Calculations on tetragonal MgAgCu₂ (I4/mmm, No. 139) with EAM (force field) yield a bulk elastic modulus of 106 GPa.

With PET-OMat-S (machine-learned potential), we obtain for cubic TaW₂Mo (F4̄3m, No. 216) a bulk elastic modulus of 260 GPa.

Calculations on tetragonal SnTe₂ (P4₂/nmc, No. 137) with DFT (LDA) (remark: doubtful: it relaxed to a cell whose proportions differ from the given one's by over 8%) yield a bulk elastic modulus of 34 GPa.

With DFT-PBEsol, we obtain for monoclinic La₅YAs₆ (C2/m, No. 12) a bulk elastic modulus of 73 GPa.

With PET-OMat-S (machine-learned potential), we obtain for Ca4AgPd3Zn2 (C2) a bulk elastic modulus of 54 GPa.

Calculations on Na3Cu3P2Se4S4 (P1) with PET-OMat-S+D3(BJ) (machine-learned potential) yield a bulk elastic modulus of 40 GPa.

With PET-OMat-S (machine-learned potential), we obtain for monoclinic Ru₄NiAl₃Ge₂ (C2/m, No. 12) a bulk elastic modulus of 194 GPa.

Calculations on tetragonal Nb₈Co (I4/mmm, No. 139) with PET-OMat-S (machine-learned potential) yield a bulk elastic modulus of 178 GPa.